Calculated properties

According to DFT-PBE, MnCuTe2 (P-3m1) has a V/N of 22.0 Å³ per atom.
Experimentally, Ti2CS (P63/mmc) has a band gap of 0 eV (MAX phase, a metal, no gap). At the LAK level, Ti2CS (P63/mmc) shows a calculated bandgap energy of 0.00 eV.
At the DFT-r2SCAN level, Na₂CoSe₂O₈ (C2/c, no. 15) shows a largest atomic spin magnetic moment of 2.720 μB.
At the SCAN level, LaLuO3 (Pnma) (+3% uniaxial strain along [001]) shows an E_strain of 8.413 meV per atom and a σ_uniaxial (tensile > 0) of 6.342 GPa.